r2SCAN predicts that an O atom (bonded to 1 Ga and 3 Zn at 1.82 to 2.08 Å) in amorphous mixed oxide of indium, gallium and zinc in the atomic proportions 1:1:4 (defect-free, quenched sample 5) (remark: such values missed their lab check; a learned potential made the glass) has a quadrupole coupling C_Q of ¹⁷O of -2.53 MHz and a field-gradient asymmetry η of 0.50. r2SCAN predicts that an O atom (bonded to 1 In, 1 Ga and 1 Zn; 3.31 Å from the defect) at an O vacancy (charge +2; the missing O was bonded to 1 In, 1 Ga and 1 Zn; nearest metals In at 2.2 Å, Ga at 2.5 Å, Zn at 2.7 Å, Zn at 2.7 Å and In at 3.5 Å) in amorphous mixed oxide of indium, gallium and zinc in the atomic proportions 3:2:1 (remark: such values missed their lab check; a learned potential made the glass) has a quadrupole coupling C_Q of ¹⁷O of 4.38 MHz and a field-gradient asymmetry η of 0.64.